Simulation summary

crystal	case	method	remark	surface energy (mean of both faces, relative to the crystal and free H2O at 0 K) [J/m²]	energy relative to the bulk monoclinic (P21/c) phase and free H2O at 0 K [meV per cation]	energy of the crystal that it was cut from relative to the bulk monoclinic (P21/c) phase [meV per cation]	energy change from the bare film (per pair of charges put on the faces, taking up H2O, negative if favorable) [eV]
Pca2_1 HfO2 (101) slab in vacuum (8 cation layers)	P ∥ c, OH⁻(ads) on the P+ face and H⁺(ads) on the P− face, 1 of each per 36 Å² cell	one-shot HSE06 on r2SCAN+rVV10 orbitals and geometries	not checked against measurements	1.25	427.3	71.9	-3.087